{"compound": "Sc2Cu3Ga", "space_group": "R-3m", "method": "r2SCAN", "field gradient Vzz (Sc) [×10²¹ V/m²]": -0.46, "field gradient's asymmetry (Sc)": 0.00, "quadrupole coupling size (Sc) [MHz]": 2.47, "highest NQR line (Sc) [MHz]": 0.528, "field gradient Vzz (Cu) [×10²¹ V/m²]": -1.46, "field gradient's asymmetry (Cu)": 0.65}
{"compound": "C₉H₁₀O₂", "space_group": "P2₁, no. 4", "method": "r²SCAN+rVV10", "elastic constant (C11) [GPa]": 14.6, "elastic constant (C12) [GPa]": 8.7, "elastic constant (C13) [GPa]": 10.0, "elastic constant (C22) [GPa]": 23.0, "elastic constant (C23) [GPa]": 9.3, "elastic constant (C33) [GPa]": 20.2}
{"compound": "HfGaSi", "space_group": "Cmcm", "method": "r2SCAN", "states at the Fermi level per eV per atom of its element (Hf 5d)": 0.67, "states at the Fermi level per eV per atom of its element (Ga 4s)": 0.023, "states at the Fermi level per eV per atom of its element (Ga 4p)": 0.24, "states at the Fermi level per eV per atom of its element (Si 3p)": 0.084}
{"compound": "CaZnMnF₆", "space_group": "P-31c, no. 163", "method": "r²SCAN+U", "elastic constant (C11) [GPa]": 146, "elastic constant (C12) [GPa]": 80.8, "elastic constant (C13) [GPa]": 70.7, "elastic constant (C33) [GPa]": 83.5, "elastic constant (C44) [GPa]": 45.2, "elastic constant (C15) [GPa]": -1.2}